We ran DFT-r2SCAN on CaTa2F11 (Ibam) and found that its calculated E_gap is 0.0 eV. When tetragonal BaMgCuGe2 (I-4m2) is calculated with DFT-r2SCAN, the absorptive part of the interband relative permittivity at 0.5 eV is 17, the absorptive part of the interband relative permittivity at 0.75 eV is 16, the absorptive part of the interband relative permittivity at 1 eV is 6.0, the absorptive part of the interband relative permittivity at 1.25 eV is 12, the absorptive part of the interband relative permittivity at 1.5 eV is 19 and the absorptive part of the interband relative permittivity at 2 eV is 13. We ran r2SCAN+rVV10 shifted to the HSE06 gap on orthorhombic ThPoS (Pnma) and found that its long-wavelength index of refraction is 3.47, its electronic part of the relative permittivity (εel) is 12.1, its RI at 589 nm is 4.20, its birefringence in the long-wavelength limit is 0.109, its Δn at 589 nm is 0.181 and its photon energy at which the direct absorption coefficient reaches 1 μm⁻¹ is 1.06 eV. We ran r2SCAN+U on orthorhombic Ag2GaCrF8 (Cmmm) and found that its Cr local moment is 2.38 Bohr magnetons. When orthorhombic Fe6GaAl5 (Cmmm) is calculated with DFT-r2SCAN, the largest on-site spin moment (sphere-integrated) is 2.49 Bohr magnetons. When hexagonal Hf2Zn3Al (P6_3/mmc) is calculated with DFT-r2SCAN, the shortest Zn–Zn distance is 2.50 Å, the nearest-neighbour bond length d(Zn–Al) is 2.61 Å and the nearest-neighbour bond length d(Hf–Zn) is 3.00 Å. We ran DFT-r2SCAN on La2Rh12Si7 (P-6) and found that its intensity reflection coefficient at 450 nm is 51 %, its intensity reflection coefficient at 550 nm is 55 %, its intensity reflection coefficient at 633 nm is 56 % and its intensity reflection coefficient at 650 nm is 57 %. We ran DFT-r2SCAN on Hf2VSi2 (P4/mbm) and found that its product of resistivity and electron mean free path along the least favourable axis is 36.3 ×10⁻¹⁶ Ω m².